Computed values

Ge2SeTe, sheet, -1% uniaxial strain in its plane, at right angles to a shortest lattice vector
functional: LDA+SOC
computed minimum direct band gap: 0.660 eV

cubic BK₂O₄Sc (space group No. 216)
functional: r2SCAN
V/N: 15.1 Å³ per atom